First-principles data

Crystal & Space group & Functional & Result \\
\hline
Ti2TaCo3 & P4/mmm & DFT-HSE06 & computed bandgap 0.0 eV \\
rutile ruthenium(IV) oxide & - & DFT-PBEsol & average DOS within approximately ±0.4 eV of the Fermi level 0.685 states/eV per atom \\